Simulation summary

PbMg3SeTe3 (Pmm2, No. 25) by r2SCAN => hole eff. mass (directional harmonic avg.) 0.736 mₑ
BaCaCdP2 (Cmc21, No. 36), at the lattice parameters of BaCaZnP2 by r2SCAN => hole eff. mass (directional harmonic avg.) 0.352 mₑ